Simulation summary

When ScAl4N5 (space group I-4m2, No. 119) is calculated with PET-OMat-S+D3(BJ) (machine-learned potential), the volume per atom is 11 Å3/atom.
When HfTaNbIr (space group F-43m) is calculated with HSE06, the volume per atom is 17 Å3/atom.